Simulation summary

Within GGA-PBEsol, Hg2SSe (No. 156) (-2.25% biaxial strain in the (0001) plane) is found to have a softest optical mode frequency at q = 0 (negative if unstable) of 19.63 cm⁻¹.
HfO8TiZr2 (No. 21) was studied in GGA-PBEsol, where its softest optical mode frequency at q = 0 (negative if unstable) equals 91.93 cm⁻¹.
rhombohedral GaLaO3 (R-3c) (+1.2% biaxial strain in the (0001) plane) was studied in PET-MAD-S 1.6+D3(BJ) (machine-learned potential), where its softest optical mode frequency at q = 0 (negative if unstable) equals 13.19 cm⁻¹.
Within GGA-PBEsol, CuNiSn (No. 139) is found to have a softest optical mode frequency at q = 0 (negative if unstable) of 106.8 cm⁻¹.
Mo2Rh3 (No. 164) was studied in MACE-MPA-0 (machine-learned potential), where its softest optical mode frequency at q = 0 (negative if unstable) equals -57.61 cm⁻¹.
Within PET-OMat-S (machine-learned potential), AlAsPTl (No. 9) is found to have a softest optical mode frequency at q = 0 (negative if unstable) of 45.43 cm⁻¹.
Within MACE-MPA-0+D3(BJ) (machine-learned potential), CuPt-ordered Ga2PAs (R3m) (+0.5% uniaxial strain along [11-20]) is found to have a softest optical mode frequency at q = 0 (negative if unstable) of 72.11 cm⁻¹.
Hf2O6PbSn (No. 38) was studied in SevenNet-0+D3(BJ) (machine-learned potential), where its softest optical mode frequency at q = 0 (negative if unstable) equals -89.57 cm⁻¹.
Cr2O4Zn (No. 141) was studied in PET-OMat-S (machine-learned potential) (remark: doubtful), where its softest optical mode frequency at q = 0 (negative if unstable) equals 177.0 cm⁻¹.
Within MEAM (force field), MnFe2Co (Pmmm) is found to have a softest optical mode frequency at q = 0 (negative if unstable) of 85.08 cm⁻¹.
Within SevenNet-0 (machine-learned potential), CaO2TeTi (No. 156) (+2.25% shear strain between [0001] and [1-100]) is found to have a softest optical mode frequency at q = 0 (negative if unstable) of -66.33 cm⁻¹.
Within GGA-PBEsol, wurtzite TeZn (-3% uniaxial strain along [0001], other dimensions held) is found to have a softest optical mode frequency at q = 0 (negative if unstable) of 34.61 cm⁻¹.
theta-Al2O3 (No. 12) was studied in rigid-ion Morse (force field), where its softest optical mode frequency at q = 0 (negative if unstable) equals 179.6 cm⁻¹.
Within PET-MAD-S 1.6 (machine-learned potential), PV4 (No. 221) is found to have a softest optical mode frequency at q = 0 (negative if unstable) of -58.42 cm⁻¹.
Within GGA-PBEsol, C2GeTi3 MAX phase (-1.5% biaxial strain in the (0001) plane) is found to have a softest optical mode frequency at q = 0 (negative if unstable) of 86.95 cm⁻¹.
Within SevenNet-l3i5 (machine-learned potential), NbO6Pb2Y (No. 225) is found to have a softest optical mode frequency at q = 0 (negative if unstable) of -193.3 cm⁻¹.